DFT results

PET-OMAD-S (machine-learned potential) gives CdHgZn2S4 (space group I-4) (remark: without LO-TO splitting) a top optical phonon of 316 cm-1.

PBEsol predicts that BeHgZn2S4 (space group R3m) (+1.5% uniaxial strain along [1-100]) (remark: without LO-TO splitting) has a top optical phonon of 590 cm-1.